DFT results

* Ni2Y2O7 (Fd-3m, #227), element: Ni: PBEsol+U+V (U and V by linear response) maximum local magnetic moment (PBEsol+U+V) 0.00 μB